Q: What does r2SCAN give for an O atom (bonded to 3 In and 1 Zn; 3.65 Å from the defect) at interstitial H (charge +1; as a hydroxyl; nearest metals In at 2.7 Å, In at 2.8 Å, In at 2.9 Å, In at 2.9 Å and In at 3.0 Å) in amorphous In-Ga-Zn oxide (In:Ga:Zn = 2:3:1) (remark: not checked against measurements; a learned potential made the glass; without the cell's charged background, about 0.2 eV higher per unit of positive charge; with the core hole its sign may differ)?
A: The initial-state O 1s binding energy relative to the average for oxygen in the defect-free film is -0.26 eV and the ΔE_B(O 1s, initial state) with respect to the same site in the defect-free cell is 0.34 eV.

Task: estimate the r2SCAN result for an O atom (bonded to 2 Ga and 1 Zn; 2.39 Å from the defect) at an O vacancy (charge +2; the missing O was bonded to 2 In and 2 Zn; nearest metals In at 2.4 Å, Zn at 2.4 Å, In at 2.4 Å, Zn at 2.5 Å and Zn at 3.2 Å) in a-InGaZnO4 model prepared by cooling at 270 K/ps (remark: not checked against measurements; a learned potential made the glass; without the cell's charged background, about 0.2 eV higher per unit of positive charge; with the core hole its sign may differ).
Answer: initial-state O 1s binding energy relative to the average for oxygen in the defect-free film 0.16 eV and ΔE_B(O 1s, initial state) with respect to the same site in the defect-free cell 0.40 eV

Q: What does r2SCAN give for an O atom (bonded to 2 In, 1 Ga and 1 Zn; 3.75 Å from the defect) at interstitial H (charge +1; as a hydroxyl; nearest metals Zn at 2.3 Å, Zn at 2.4 Å, Zn at 2.4 Å, In at 2.5 Å and Ga at 3.0 Å) in amorphous indium gallium zinc oxide with an atomic ratio of In:Ga:Zn = 4:2:3 (remark: not checked against measurements; a learned potential made the glass; without the cell's charged background, about 0.2 eV higher per unit of positive charge; with the core hole its sign may differ)?
A: The initial-state O 1s binding energy relative to the average for oxygen in the defect-free film is -0.34 eV and the ΔE_B(O 1s, initial state) with respect to the same site in the defect-free cell is 0.08 eV.

Task: estimate the r2SCAN result for an O atom (bonded to 1 In and 2 Ga; 3.58 Å from the defect) at interstitial H (charge -1; as a hydroxyl; nearest metals Ga at 2.3 Å, Ga at 2.4 Å, In at 2.6 Å, Ga at 2.8 Å and Ga at 3.0 Å) in amorphous indium gallium oxide with an atomic In:Ga ratio of 1:5 (remark: not checked against measurements; a learned potential made the glass; metals trap two of the electrons, and in HSE06 such forms are almost never as stable as charge +1; without the cell's charged background, about 0.2 eV higher per unit of positive charge; with the core hole its sign may differ).
Answer: initial-state O 1s binding energy relative to the average for oxygen in the defect-free film -0.09 eV and ΔE_B(O 1s, initial state) with respect to the same site in the defect-free cell -0.06 eV

Q: What does r2SCAN give for an O atom (bonded to 2 Ga; 3.86 Å from the defect) at an O vacancy holding two H (charge +2; as one H on metal and a hydroxyl; the missing O was bonded to 3 In and 1 Ga; nearest metals Ga at 1.7 Å, In at 2.3 Å, In at 2.6 Å, In at 2.9 Å and In at 3.3 Å) in amorphous indium gallium zinc oxide with an atomic ratio of In:Ga:Zn = 3:1:1 (remark: not checked against measurements; a learned potential made the glass; without the cell's charged background, about 0.2 eV higher per unit of positive charge; with the core hole its sign may differ)?
A: The initial-state O 1s binding energy relative to the average for oxygen in the defect-free film is -0.35 eV and the ΔE_B(O 1s, initial state) with respect to the same site in the defect-free cell is 0.27 eV.

Q: What does r2SCAN give for an O atom (bonded to 3 In; 3.21 Å from the defect) at interstitial H (charge +1; as a hydroxyl; nearest metals Zn at 2.3 Å, In at 2.6 Å, In at 2.7 Å, In at 2.8 Å and In at 2.8 Å) in amorphous indium zinc oxide with an atomic In:Zn ratio of 2:1 (remark: not checked against measurements; a learned potential made the glass; without the cell's charged background, about 0.2 eV higher per unit of positive charge; with the core hole its sign may differ)?
A: The initial-state O 1s binding energy relative to the average for oxygen in the defect-free film is -0.46 eV and the ΔE_B(O 1s, initial state) with respect to the same site in the defect-free cell is 0.14 eV.

Task: estimate the r2SCAN result for an O atom (bonded to 4 Zn; 3.46 Å from the defect) at an O vacancy holding two H (charge +2; as one H on metal and a hydroxyl; the missing O was bonded to 4 Zn; nearest metals Zn at 2.1 Å, Zn at 2.2 Å, Zn at 2.3 Å, Zn at 2.8 Å and Zn at 3.7 Å) in amorphous Ga-Zn oxide (Ga:Zn = 1:5) (remark: not checked against measurements; a learned potential made the glass; without the cell's charged background, about 0.2 eV higher per unit of positive charge; with the core hole its sign may differ).
Answer: initial-state O 1s binding energy relative to the average for oxygen in the defect-free film 0.16 eV and ΔE_B(O 1s, initial state) with respect to the same site in the defect-free cell 0.16 eV

Q: What does r2SCAN give for an O atom (neighbours Zn at 1.97 Å (which has 4 O), Zn at 2.08 Å (5 O), In at 2.12 Å (5 O), In at 2.21 Å (6 O)) in amorphous indium gallium zinc oxide with an atomic ratio of In:Ga:Zn = 4:1:1 (defect-free, melt-quenched sample 4) (remark: not checked against measurements; a learned potential made the glass)?
A: The initial-state O 1s binding energy relative to the average for oxygen in the defect-free film is -0.17 eV.